Computed values

Formula  Symmetry  Case  Functional  Remark  Result
reaction Mo(N(CH3)2)4* + H* → Mo(N(CH3)2)3* + HN(CH3)2* on Si-terminated tetragonal MoSi2(112)  -  -  r²SCAN+rVV10//rev-vdW-DF2  this method puts whole depositions too far uphill  ΔE of reaction with adsorbates at infinite separation -3.77 eV
Si₄O₅N₂-on-silicon system with (001) substrate orientation  -  Si atom (bonded to 1 H at 1.62 Å, 2 O at 1.70 Å and 2 Si at 2.36 to 2.42 Å; bonded to the added H; 0.6 Å into the Si from the interface) at interstitial H (charge -1; 1.4 Å into the Si from the interface) in a stack  HSE06 ΔSCF  atoms' shifts narrowly missed their lab check; one small model of the interface; the frozen core made Si's shifts 12% too large in test molecules  ΔEB(Si 2p) referenced to the mean EB inside the Si without the defect 0.78 eV
removal of one neutral chlorine atom from CH₂ClBr⁺ in vacuum to leave CH₂Br⁺  -  -  ωB97M-V//ωB97X-D3(BJ)  not checked against measurements  D(0 K) 1.52 eV
polar Pca2₁ phase of Hf₀.₂₅Zr₀.₇₅O₂ with 3.12 cat.% Sr and compensating vacancies on 1.56% of O sites  -  stress-free, Zr₂₄Hf₇SrO₆₃ SQS supercell, one configuration  r²SCAN+rVV10  not checked against measurements  cell parameter a 5.272 Å; b-axis lattice constant 5.056 Å; unit-cell parameter c 5.097 Å
InGaZnO4  P2/m  Ag on Ga's site, with its cations ordered, in its lowest form at each charge  HSE06 hybrid DFT  not checked against measurements  relaxation volume for q = +1, EF at the VBM 9.0 Å³; relaxation volume at charge +1, Fermi level at the bottom of the conduction band 12.7 Å³
glassy Ga₂O₃  -  O atom (neighbours Ga at 1.88 Å (which has 3 O), Ga at 1.97 Å (5 O), Ga at 2.03 Å (4 O); 2.02 Å from the defect) at an O vacancy holding one H (charge 0; as H on metal; the missing O was bonded to 3 Ga; nearest metals Ga at 1.8 Å, Ga at 1.8 Å, Ga at 1.9 Å, Ga at 3.1 Å and Ga at 3.7 Å)  r2SCAN meta-GGA  not checked against measurements; a learned potential made the glass; this form is never the stable one in HSE06  contact hyperfine parameter for O-17 -49.2 MHz; ¹⁷O HFC tensor principal value of least magnitude -40.6 MHz; ¹⁷O hyperfine principal value (intermediate in magnitude) -41.0 MHz; oxygen-17 principal hyperfine parameter A of largest magnitude -65.9 MHz
zincblende Si₀.₅Ge₀.₅  -  missing Si atom, an ordered alloy, charge -2, spin 1, about C3v symmetry, nucleus: Ge with 3 Si at 2.41 to 2.44 Å, with the most spin, mean of 3 alike  r²SCAN on HSE06 geometries  the ground state is unsure; the isotropic part lacks core polarization  ⁷³Ge isotropic HF parameter a -103 MHz; ⁷³Ge dipolar hyperfine constant T (A∥ = a_iso + 2T) -6.15 MHz
gas-phase reaction SiEt4 + H2O → SiEt3(OH) + C2H6  -  -  transition-state theory on ωB97M-V//PBE0-D3(BJ)  not checked against measurements; the barrier from the reactants' complex may be much higher  log10 k_eff (s⁻¹) per molecule at 100 Pa co-reactant pressure and 200 °C -20.2; log10 k_eff (s⁻¹) per molecule at 100 Pa co-reactant pressure and 300 °C -16.2; log10 k_eff (s⁻¹) per molecule at 100 Pa co-reactant pressure and 400 °C -13.4